First-principles data

When a defect pair of a N antisite on the B site and Mg substituting for B (N_B–Mg_B) in h-BN (at the measured lattice, charge +2, spin 1/2, about C1 symmetry, nucleus: N with 2 B at 1.39 to 1.42 Å and 1 Mg at 1.94 Å, 2.66 Å from the atom with the most spin) is calculated with DD-PBE0 on HSE06 geometries, the isotropic ¹⁴N hyperfine coupling a is 31.0 MHz, the axial ¹⁴N hyperfine coupling b (A∥ = a + 2b) is 8.25 MHz, the quadrupole coupling eQVzz/h of ¹⁴N is -1.86 MHz and the net spin on the atom (in its Voronoi cell) is 0.154 electrons.
We ran PBEsol on HSE06 geometries on a defect pair of Ge substituting for Al and Ca substituting for Al (Ge_Al–Ca_Al) in wurtzite AlN [P63mc, No. 186] (charge +1, spin 1/2, about C1 symmetry, nucleus: N with 4 Al at 1.86 to 1.91 Å, 2.78 Å from the atom with the most spin) and found that its isotropic ¹⁴N hyperfine coupling a is 2.19 MHz, its axial ¹⁴N hyperfine coupling b (A∥ = a + 2b) is 3.48 MHz, its quadrupole coupling eQVzz/h of ¹⁴N is -0.12 MHz and its net spin on the atom (in its Voronoi cell) is 0.065 electrons.
We ran PBEsol on HSE06 geometries on a defect pair of a N antisite on the O site and B substituting for Si (N_O–B_Si) in sinoite (Si2N2O) (charge +1, spin 1/2, about C1 symmetry, nucleus: N with 1 N at 1.53 Å and 3 Si at 1.77 to 1.83 Å, 1.53 Å from the atom with the most spin) and found that its isotropic ¹⁴N hyperfine coupling a is -2.37 MHz, its axial ¹⁴N hyperfine coupling b (A∥ = a + 2b) is 4.07 MHz, its quadrupole coupling eQVzz/h of ¹⁴N is 3.36 MHz and its net spin on the atom (in its Voronoi cell) is 0.059 electrons.
We ran DD-PBE0 on HSE06 geometries on a defect pair of Sn substituting for Ga and Ca substituting for Ga (Sn_Ga–Ca_Ga) in wurtzite GaN (charge +1, spin 1/2, about C1 symmetry, nucleus: N with 3 Ga at 1.95 to 1.99 Å and 1 Ca at 2.24 Å, with the most spin) and found that its isotropic ¹⁴N hyperfine coupling a is 25.7 MHz, its axial ¹⁴N hyperfine coupling b (A∥ = a + 2b) is 34.0 MHz, its quadrupole coupling eQVzz/h of ¹⁴N is 3.48 MHz and its net spin on the atom (in its Voronoi cell) is 0.714 electrons.
When Pd substituting for Si (Pd_Si) in β-Si3N4 (charge -1, spin 3/2, about Cs symmetry, nucleus: N with 2 Si at 1.66 to 1.67 Å and 1 Pd at 2.01 Å, 2.01 Å from the atom with the most spin, mean of 2 alike) is calculated with DD-PBE0 on HSE06 geometries (remark: the ground state is unsure), the isotropic ¹⁴N hyperfine coupling a is 10.5 MHz, the axial ¹⁴N hyperfine coupling b (A∥ = a + 2b) is 3.18 MHz, the quadrupole coupling eQVzz/h of ¹⁴N is -2.17 MHz and the net spin on the atom (in its Voronoi cell) is 0.251 electrons.
We ran HSE06 on a defect pair of N substituting for O and Ag substituting for Zn (N_O–Ag_Zn) in wurtzite ZnO [P63mc, No. 186] (charge -1, spin 1/2, about C3v symmetry, nucleus: N with 3 Zn at 1.92 Å and 1 Ag at 2.14 Å, part of the defect and with the most spin) and found that its isotropic ¹⁴N hyperfine coupling a is 21.3 MHz, its axial ¹⁴N hyperfine coupling b (A∥ = a + 2b) is 27.2 MHz, its quadrupole coupling eQVzz/h of ¹⁴N is 4.54 MHz, its field-gradient asymmetry η is 0.00, its net spin on the atom (in its Voronoi cell) is 0.581 electrons and its net s spin on the atom (in its PAW sphere) is 0.015 electrons.
When a defect pair of N substituting for O and Al substituting for Ge (N_O–Al_Ge) in hexagonal GeO2 (charge 0, spin 1, about C1 symmetry, nucleus: N with 1 Ge at 1.88 Å and 1 Al at 1.97 Å, part of the defect and with the most spin) is calculated with r²SCAN on HSE06 geometries (remark: in a test radical the isotropic part was over 25% off the all-electron value), the isotropic ¹⁴N hyperfine coupling a is 50.4 MHz and the axial ¹⁴N hyperfine coupling b (A∥ = a + 2b) is -21.8 MHz.
We ran PBEsol on HSE06 geometries on Ta on Hf's site next to interstitial N in monoclinic HfO2 [P21/c] (charge -3, spin 1/2, about C1 symmetry, nucleus: N with 1 Ta at 2.10 Å, 3 Hf at 2.12 to 2.23 Å and 1 O at 2.38 Å, part of the defect, 2.1 Å from the atom with the most spin) and found that its isotropic ¹⁴N hyperfine coupling a is -2.17 MHz, its axial ¹⁴N hyperfine coupling b (A∥ = a + 2b) is 1.42 MHz and its net spin on the atom (in its Voronoi cell) is 0.039 electrons.
We ran r²SCAN on HSE06 geometries on N on O's site next to N on O's site in anatase TiO2 [I41/amd] (charge +1, spin 1/2, about Cs symmetry, nucleus: N with 1 N at 1.31 Å and 2 Ti at 1.90 to 1.93 Å, part of the defect, 1.31 Å from the atom with the most spin) (remark: this charge is never the stable one; in a test radical the isotropic part was over 25% off the all-electron value) and found that its isotropic ¹⁴N hyperfine coupling a is 18.2 MHz and its axial ¹⁴N hyperfine coupling b (A∥ = a + 2b) is 15.6 MHz.